First-principles data

Calculations on near-interface C interstitial in the nitrided SiO2/4H-SiC(11-20) stack (0.9 Å into a-SiO2 from interface 2, q = +2: 1 N neighbours, q = -2: 1 H + 1 O + 2 Si neighbours) with HISS (remark: one site in one model; the defect moves or rebonds away from this site; the same calculation in HSE06 missed its lab check) yield an effective correlation energy U (charge 0) of 2.87 eV.